PBE+D3(BJ) predicts that neutral interstitial Se in NbWSe₄ (P6̄m2, hexagonal) (54-atom cell, chemical potentials of the pure elements) has a defect formation energy of 2.12 eV. DFT (PBEsol) gives a neutral Al vacancy in MoAlB MAB phase (Cmcm) (30-atom cell, from the pure elements) a defect formation energy of 1.44 eV. PET-OMat-S (machine-learned potential) predicts that a neutral vacancy on the N sublattice (site 2 of 4) in α-trisilicon tetranitride (P31c, trigonal) (in the nitrogen-rich limit, using a cell of 28 atoms) has a defect formation energy of 4.85 eV. PET-MAD-S 1.6 (machine-learned potential) predicts that a neutral W-on-Mo antisite defect in W₂MoSi₆ (C222, orthorhombic) (36-atom cell, chemical potentials of the pure elements) has a defect formation energy of 0.54 eV.